We ran r2SCAN+SOC on a neutral W-site vacancy (next to 2 Ge and 8 Si) in ordered W0.75Mo0.25Ge0.25Si1.75 (#44) (36-atom cell) and found that its density of states within about 0.4 eV of the Fermi energy is 0.122 states/eV per atom.
When a neutral Pt-site vacancy (site 3 of 4) in ordered PtS0.5Se1.25Te0.25 (#156) (36-atom cell) is calculated with rVV10, the density of states within about 0.4 eV of the Fermi energy is 0.397 states/eV per atom.